compound & symmetry & system & theory & remark & defect formation enthalpy ΔH$_{f}$ [eV] & expt. \\
\hline
GaAl$_{3}$N$_{4}$ & Pm & neutral aluminum vacancy (V$_{Al}$), 1b position, fractional coordinates (0.5, 0.5, 0.83), aluminum-rich conditions & r²SCAN & - & 9.49 & - \\
chalcopyrite InGaSb$_{2}$ & - & neutral indium vacancy (V$_{In}$), In-rich & r²SCAN+rVV10 & - & 2.30 & - \\
Ca$_{3}$Si$_{9}$B$_{36}$C & R3m & neutral boron vacancy (V$_{B}$), 9b position, fractional coordinates (0.24, 0.76, 0.44), boron-rich conditions & r²SCAN & - & 3.35 & - \\
TaW & Fd-3m & neutral Ta vacancy, Ta-rich & r²SCAN & - & 3.38 & - \\
Cu$_{3}$Si & Pm$\bar{3}$m & neutral silicon vacancy (V$_{Si}$), Si-rich & r²SCAN & - & 0.79 & - \\
TaW7 & P4/mmm & neutral Ta vacancy, Ta-rich & r²SCAN & ends as W on Ta's site beside a vacancy of W & 4.42 & - \\
β-V$_{4}$As$_{3}$ & - & neutral vanadium vacancy (Vac$_{V}$), V-rich chemical potentials, position 4i, (x, y, z) = (0.35, 0, 0.56) & r²SCAN & - & 1.34 & - \\
Sc$_{3}$RhSi$_{3}$ & Pnma & neutral silicon vacancy (V$_{Si}$), 4c position, (x, y, z) = (0.34, 0.25, 0.75), silicon-rich environment & r²SCAN & - & 2.79 & - \\
ZrTiN$_{2}$ & P4/mmm & neutral zirconium vacancy (V$_{Zr}$), Zr-rich & r²SCAN & - & 3.17 & - \\
CuGa2O(SeO3)3 & Pmna & neutral O vacancy, site 8i at 0.21 0.18 0.11, O-rich & r²SCAN & - & 2.19 & - \\
La$_{3}$Rh$_{7}$Zn$_{2}$ & R$\bar{3}$m & neutral rhodium vacancy (V$_{Rh}$), 18h position, fractional coordinates 0.17, 0.83, 0.25, under rhodium-rich conditions & r²SCAN & - & 1.95 & - \\
L12 Pt$_{3}$Sn & Pm$\bar{3}$m & neutral platinum vacancy (V$_{Pt}$), Pt-rich & r²SCAN & - & 0.59 & - \\
Zn$_{2}$V$_{3}$O$_{8}$ & C2/m & neutral zinc vacancy (Vac$_{Zn}$), Zn-rich & r²SCAN+U & - & 2.72 & - \\
Ba$_{3}$Si$_{4}$ & P4$_{2}$/mnm & neutral silicon vacancy (V$_{Si}$), Si-rich chemical potentials, position 8i, (x, y, z) = (0.1, 0.7, 0) & r²SCAN & - & 1.00 & - \\
NiPS3 & C2/m & neutral Ni vacancy, Ni-rich & r²SCAN+rVV10 & - & 2.59 & - \\
U$_{3}$Ni$_{3}$Sn$_{4}$ & I$\bar{4}$3d & neutral uranium vacancy (V$_{U}$), U-rich & r²SCAN & - & 3.04 & - \\
Rb$_{2}$CuVS$_{4}$ & Fddd & neutral sulfur vacancy (Vac$_{S}$), S-rich & r²SCAN+rVV10 & - & 3.19 & - \\
SrS & Pm$\bar{3}$m & neutral strontium vacancy (V$_{Sr}$), Sr-rich & r²SCAN & - & 4.47 & - \\
Mn$_{5}$ON$_{4}$ & Immm & neutral nitrogen vacancy (V$_{N}$), N-rich chemical potentials, position 4j, (x, y, z) = (0.5, 0, 0.3) & r²SCAN & - & 0.84 & - \\
Bi$_{2}$GeO$_{5}$ & Cmc2$_{1}$ & neutral bismuth vacancy (V$_{Bi}$), Bi-rich & r²SCAN & - & 6.21 & - \\
Mo5B2P & I4/mcm & neutral B vacancy, B-rich & r²SCAN & - & 1.73 & - \\
CdGaAsS & R3m & neutral gallium vacancy (V$_{Ga}$), Ga-rich & r²SCAN & - & 4.12 & - \\
Au & Im$\bar{3}$m & neutral single vacancy (V$_{Au}$), Au-rich & r²SCAN & - & 0.48 & Au (Fm-3m): vacancy formation energy = 0.97 eV (mean of at least ten determinations) \\
Ba$_{2}$SrCu$_{3}$F$_{14}$ & C2/c & neutral copper vacancy (V$_{Cu}$), 4a site (0, 0, 0), Cu-rich conditions & r²SCAN & - & 5.09 & - \\